DFT results

rock-salt lead selenide, start: HSE06
functional: G₀W₀@HSE06
least direct gap by G0W0 from HSE06: 0.91 eV
excess of the least direct gap over the band gap by G0W0 from HSE06: 0.00 eV
observed: smallest direct gap 0.29 eV (rocksalt, 300 K, direct)